Simulation summary

formula & space group & case & theory & remark & result \\
\hline
Zr in place of Hf at the 180° domain wall on (110) in polar orthorhombic (Pca21) Hf0.5Zr0.5O2 & - & with the tetragonal pattern reversed and the polar layers in register, cations ordered in planes that alternate along c, charge 0, defect at (0, 0, 0) of the non-polar parent's cell, one defect per 74 Å² of wall, wall moving with oxygen crossing the cation plane & PBEsol on r2SCAN+rVV10 geometries & not checked against measurements; depends on the cell's width & migration barrier for the domain-wall step through the defect, easier direction 0.217 eV; activation energy of the single wall step that crosses the defect, taken in the harder direction 0.217 eV; highest overall energy barrier for domain-wall motion past the defect in the easier direction 0.257 eV; overall energy barrier for the domain wall to pass the defect, harder direction 0.258 eV; intrinsic domain-wall motion barrier (no defect) for the same wall area 0.256 eV \\
bond cleavage in N$_{2}$H$_{4}$* to yield NH$_{2}$NH* and H* on Ru(0001) with an acetylacetonate adlayer of 1.9 ligands nm⁻² & - & 1.59 nm² cell, acac: acetylacetonate & rev-vdW-DF2 & this method missed its lab check on clean surfaces' barriers; the barrier may be far too high, as the path may not begin at the reactant's lowest pose & activation energy (E$_{a}$) relative to the adsorbed reactant state 1.44 eV; activation energy of the reverse reaction from the separately adsorbed products 1.41 eV \\
HI adsorbed on the Rh(111) surface & - & - & rev-vdW-DF2 & this method missed its lab check; some starts fell apart, so it may be short-lived & adsorbate binding energy (negative = attractive) -0.76 eV \\
interstitial O in amorphous In-Ga-O with an In/Ga atomic ratio of 2/1 & - & at a site where it rests at charge 0 as a peroxide ion, with O bonded to In at 2.12 Å, In at 2.19 Å, and O bonded to In at 2.22 Å, In at 2.25 Å, In at 2.35 Å & HSE & a learned potential made the glass; not checked against measurements, and a related check on crystals missed; the RPA puts such levels lower in energy; one site in one model & trap depth E$_{c}$ − E$_{t}$ (0/2-) 0.74 eV \\
2H-MoS2 & P63/mmc & As on Mo's site & HSE & this method missed its lab check & acceptor ionization energy (0/-) 0.30 eV; trap depth E$_{c}$ − E$_{t}$ (0/-) 1.14 eV \\
LiF (100) & - & reaction Li* + F* + SiH4(g) → Li vacancy + LiH(g) + SiH3F(g) at a top Li atom (originally bonded to 5 F), 1.18 nm² cell & RPBE//r2SCAN+rVV10 & r2SCAN+rVV10 missed its lab check on which materials etch & overall reaction energy, normalised to the number of atoms removed 4.35 eV \\
gaseous SI2 & - & - & PBE0-D3(BJ) & - & electric dipole moment 0.46 D; E(HOMO) -6.75 eV; theoretical HOMO–LUMO gap 3.52 eV; E$_{ZPE}$ 4.9 kJ/mol; S°(298 K) 319 J/(mol K); harmonic wavenumber of the strongest infrared band 378 cm⁻¹ \\
amorphous Ga2O3 & - & O atom (bonded to 3 Ga; 3.98 Å from the defect) at an O vacancy holding one H (charge -1; as H on metal; the missing O was bonded to 3 Ga; nearest metals Ga at 1.7 Å, Ga at 1.9 Å, Ga at 2.2 Å, Ga at 2.7 Å and Ga at 3.2 Å) & r²SCAN & not checked against measurements; a learned potential made the glass; metals trap two of the electrons, and in HSE06 such forms are almost never as stable as charge +1; without the cell's charged background, about 0.2 eV higher per unit of positive charge; with the core hole its sign may differ & initial-state contribution to the O 1s binding energy shift from the average over O atoms in the defect-free film -0.45 eV; initial-state O 1s core-level shift (CLS) from the same atom's binding energy in the pristine structure 0.00 eV \\
Al & Fm-3m & in tension along [100], other stresses relaxed & r²SCAN & past the first instability in r2SCAN & [010] lateral strain at a longitudinal tensile strain of 35% -4.4 %; [010] lateral strain at a longitudinal tensile strain of 37.5% -4.5 % \\
an O vacancy in amorphous In-Ga-Zn oxide (In:Ga:Zn = 5:1:3) & - & mean over sites & HSE06 + transition-state theory with r2SCAN prefactors & a learned potential made the glass; not checked against measurements & log₁₀ Γ$_{v}$ (Γ$_{v}$ in s⁻¹), minimum-barrier vacancy hop, charge +2, T = 100 °C 3.6; log₁₀ Γ$_{v}$ (Γ$_{v}$ in s⁻¹), minimum-barrier vacancy hop, charge +2, T = 250 °C 6.2; log₁₀ Γ$_{v}$ (Γ$_{v}$ in s⁻¹), minimum-barrier vacancy hop, charge +2, T = 400 °C 7.7 \\
gaseous Mn(CO)3 & - & name: tricarbonylmanganese & CCSD(T)//ωB97X-D3(BJ) & not checked against measurements; spin-contaminated & vertical ionization potential 6.89 eV; EA_vert 1.11 eV \\
reaction Ti(NH2)(Cp)* → Ti(NH2)* + (Cp)* on N/Ti-terminated TiN(100) & - & - & optB88-vdW//rev-vdW-DF2 & the same calculation in rev-vdW-DF2 missed its lab check & activation energy (E$_{a}$) relative to the adsorbed reactant state 2.08 eV \\
cubic gallium arsenide (GaAs) & F$\bar{4}$3m & substitutional Mg on the Ga site at the Ga-core 30° Shockley partial, Burgers vector 1/6⟨112⟩, line along ⟨110⟩, glide plane (111), core structure: glide set, with its core atoms paired along the line, one defect per 16.0 Å of line & HSE06 on r2SCAN geometries & the same calculation in r2SCAN missed its lab check in Si; includes the potential of a charged line, which depends on the cell & segregation energy to the dislocation with E$_{F}$ at VBM + 0.42 eV, sign chosen so that positive means attraction 0.72 eV; segregation energy to the dislocation with E$_{F}$ at VBM + 1.27 eV, sign chosen so that positive means attraction 0.22 eV \\
[Fe(H$_{2}$O)$_{6}$]^2+ + C$_{3}$H$_{4}$N$_{2}$ <=> [Fe(C$_{3}$H$_{4}$N$_{2}$)(H$_{2}$O)$_{5}$]^2+ + H$_{2}$O (aqueous) & - & ligand, in any protonation state: imidazole & PBE0-D3(BJ)/SMD//B3LYP-D4 with 12 explicit outer waters & the same calculation in ωB97M-V/SMD missed its lab check; the method's mean absolute error on like measurements is 2.2 log units & log10 of the complex formation constant at 25 °C 3.9 \\
amorphous HfO$_{2}$ surface with an OH density of 6.7 nm⁻² & - & reaction O-H* + MoCl5 → O-MoCl4* + HCl at a full inhibitor layer of butylphosphonic acid (bound by BuPO3H2 + OH* → PC4H10O3* + H2O; 3.3 per nm²), 1.19 nm² cell & r2SCAN+rVV10 & not checked against measurements; one patch of a glass that a learned potential made & ΔE$_{r}$ for forming the adsorbed products from the non-interacting reactants -0.42 eV \\
Si₂Ge-back-bonded Ge dangling bond near the interface of SiO$_{2}$ with strain-free Si$_{0.75}$Ge$_{0.25}$(001) & - & 1.4 Å into the Si0.75Ge0.25 from interface 1 & r²SCAN & one site in one model; shallow levels aren't counted & equilibrium charge state with E$_{F}$ = E$_{VBM}$ of Si$_{0.75}$Ge$_{0.25}$ 0.00 e; most stable defect charge when the Fermi energy is at the bottom of the Si$_{0.75}$Ge$_{0.25}$ conduction band -1 e \\